DFT results

Within DFT (r2SCAN), the (221) surface plane of TbPt₂CuGa₂ (space group Cmmm) is found to have a surface energy of 1.37 J/m².
Within DFT (r2SCAN), the (001) surface plane of Nb₄FeP (space group I422) is found to have a surface energy of 2.48 J/m².
The (11-21) surface plane of CdS (space group P6₃mc) was studied in DFT (r2SCAN), where its surface energy equals 0.50 J/m².
Within DFT (r2SCAN), the (100) surface plane of Sc₈N₇ (space group Fm-3m) is found to have a surface energy of 1.33 J/m².
The (100) surface of SrAuGa (space group P213) was studied in r2SCAN+rVV10, where its surface energy equals 0.98 J/m².
The (100) surface of W3Al2GeSi3 (space group C2) was studied in DFT (r2SCAN), where its surface energy equals 2.30 J/m².
Within DFT (r2SCAN), the (210) surface plane of Li₂CuSn (space group Fm-3m) is found to have a surface energy of 0.57 J/m².
The (101) surface of tetragonal GeS2 (space group I-42d) was studied in r2SCAN+rVV10, where its surface energy equals 0.69 J/m².
Within r2SCAN+rVV10, the (203) surface plane of C₂ONSF (space group Pca2₁) is found to have a surface energy of 0.15 J/m².
Within DFT (r2SCAN), the (110) surface plane of Be₃₂Se₃₁I (space group P-43m) is found to have a surface energy of 0.50 J/m².
The (100) surface plane of AgAsSe (space group Pnma) was studied in r2SCAN+rVV10, where its surface energy equals 0.37 J/m².
Within DFT (r2SCAN), the (221) surface plane of Cs₂Te₃ (space group Cmc2₁) is found to have a surface energy of 0.16 J/m².
Within DFT (r2SCAN), the (0001) surface plane of AlB2-type CaGa₂ is found to have a surface energy of 1.03 J/m².
The (100) surface plane of Ba₂MnTe₃ (space group Pnma) was studied in DFT (r2SCAN), where its surface energy equals 0.45 J/m².
The (010) surface plane of Ca₄CrN₄ (space group Pnma) (no spin) was studied in DFT (r2SCAN), where its surface energy equals 0.83 J/m².
The (110) surface plane of Ru₂MoAl (space group Fm-3m) was studied in DFT (r2SCAN), where its surface energy equals 2.23 J/m².